Computed values

According to rev-vdW-DF2, the band of the antisymmetric C-H stretch of CH3 bonded to O (6 modes per cell) at the reacting site before the step O-Hf(OMe)3* + H2O → O-Hf(OH)(OMe)2* + MeOH (earlier: Hf(OMe)4 monomer binds at O-H and loses OMe as MeOH) on hydroxylated α-cristobalite SiO$_{2}$(101) (single silanols, 4.9 OH/nm²) (1.6 nm² cell) (remark: such values missed their lab check in r2SCAN+rVV10) has an intensity-weighted average harmonic wavenumber of 2975 1/cm.